Simulation summary

According to DFT (PBEsol), a neutral vacancy on the N sublattice (VN) (site 3 of 4) in trigonal Ga3 In1 N4 [P3m1] (32-atom supercell) (remark: doubtful) has a net spin moment of the cell of 0.235 μB and a largest spin moment on one atom of 0.009 μB. According to DFT (PBEsol), neutral antisite Li on the Al sublattice (LiAl) in gamma-LiAlO2 (32-atom supercell) has a net spin moment of the cell of 2 μB and a largest spin moment on one atom of 0.318 μB. According to DFT (LDA), a neutral Si vacancy (site 3 of 4) in SiO2 [P1] (24-atom cell) has a net spin moment of the cell of 2 μB and a largest spin moment on one atom of 0.679 μB. At the DFT (PBEsol) level, Cl on the O site (ClO) (next to 1 Ti) in macedonite (PbTiO3) (8.33% Cl substitution) (remark: doubtful: the moment doesn't fit the electron count, so bands are partly filled on this k-mesh) shows a net spin moment of the cell of 0.875 μB and a largest spin moment on one atom of 0.403 μB. At the r2SCAN+rVV10 level, Sb on the Se site (SbSe) (site 1 of 2) in monoclinic Hf1 S1 Se1 [Cm] (11.1% Sb substitution) (remark: doubtful: the moment doesn't fit the electron count, so bands are partly filled on this k-mesh) shows a net spin moment of the cell of 0.832 μB and a largest spin moment on one atom of 0.189 μB. At the PBE+D3(BJ) level, Ge on the Ga site (GeGa) in hexagonal Ga1 In1 Se2 [P-6m2] (12.5% Ge substitution) (remark: doubtful: the moment doesn't fit the electron count, so bands are partly filled on this k-mesh) shows a net spin moment of the cell of 0.666 μB and a largest spin moment on one atom of 0.082 μB. At the r2SCAN+D4 level, a neutral H interstitial in Ba4ICl7 [Pm] (24-atom cell) shows a net spin moment of the cell of 1 μB. According to DFT (r2SCAN), a neutral vacancy on the Ge sublattice (VGe) in rhombohedral Ge3 N8 Si3 [R3] (28-atom supercell) has a net spin moment of the cell of 4 μB and a largest spin moment on one atom of 0.568 μB. According to DFT (PBEsol), a neutral interstitial H atom (H_i) in hexagonal C2 Hf1 Si1 [P63mc] (32-atom supercell, +0.8% in-plane biaxial strain, (0001)-oriented in the ordered crystal's frame) (remark: doubtful) has a net spin moment of the cell of 0.372 μB and a largest spin moment on one atom of 0.010 μB. At the PBEsol+D3 level, Zn on the Al site (ZnAl) in wurtzite AlN (5.56% Zn substitution) (remark: doubtful: a missing or small moment may come from starting with too little spin, or none) shows a net spin moment of the cell of 0.000 μB and a largest spin moment on one atom of 0.000 μB. According to DFT (PBE), In on the Sn site (InSn) (next to 2 S and 4 Se) in a sheet of Ge1 S1 Se5 Sn2 (16.7% In substitution) (remark: doubtful: the moment doesn't fit the electron count, so bands are partly filled on this k-mesh) has a net spin moment of the cell of 0.779 μB and a largest spin moment on one atom of 0.079 μB. According to DFT (PBE), Bi on the Ca site (BiCa) in tetragonal Ca1 F4 Mg1 [P4/mmm] (1/4 substitution) has a net spin moment of the cell of 1 μB and a largest spin moment on one atom of 0.286 μB.